formula  space group  system  theory  nearest-neighbor distance averaged over all atoms [angstrom]  film thickness measured between the outermost atomic centers [angstrom]  min. internuclear distance [angstrom]
C₂TaV  R-3m  (10-10)-oriented surface, 3.5 Å thick film  DFT (PBEsol)  2.027  2.193  1.978